Calculated properties

Compound  Space group  Theory  Remark  Result
Fm-3m KCl(100) on Pmn21 Cu2ZnSiS4(010)  -  r2SCAN+rVV10  -  interface separation energy 0.263 J m⁻²; minimum interfacial distance 2.40 angstrom; dipole-induced potential shift at the interface -0.881 eV
hafnium titanium mercury boride Hf2TiHg3B4  P-3m1, #164  PBEsol  -  formation energy -0.68 eV per atom
tetragonal InGaP2 (100) [zincblende (110)]/cubic InP (110) stack  -  r2SCAN+rVV10 with HSE06 band edges  -  valence band offset of the film with respect to the substrate 0.00125 eV; conduction band offset of the film with respect to the substrate 0.400 eV
CaSi on ZnSe(110)  -  r2SCAN with HSE06 band edges  this method failed a lab check: a barrier's change between two contacts on one III–V crystal; this method failed a lab check: a barrier's change between two nitrides or other such compounds on Si or Ge  ΦBn 0.123 eV; ΦBp 2.17 eV
Ti3V5C3  P4/mmm  r2SCAN  -  magnetic moment per atom 0.00 Bohr magnetons per atom
cubic KCl (100)/cubic LaP (100) stack  -  r2SCAN+rVV10 with HSE06 band edges  -  valence band offset of the film with respect to the substrate -4.42 eV; conduction band offset of the film with respect to the substrate 2.09 eV
cubic SrCl2 (110)/cubic Mg2Sn (110) stack, fit 4  -  r2SCAN+rVV10 with HSE06 band edges  -  valence band offset of the film with respect to the substrate -5.56 eV; conduction band offset of the film with respect to the substrate 1.05 eV
In0.8125Ga0.1875As0.6875P0.3125/In0.375Al0.625As0.75P0.25 heterostructure, strained to InP (001)  -  HSE06 + spin-orbit coupling  -  conduction band offset of the second layer with respect to the first layer 0.775 eV; valence band offset of the first layer with respect to the second layer 0.247 eV; calculated Eg(first layer) 0.728 eV; calculated Eg(second layer) 1.75 eV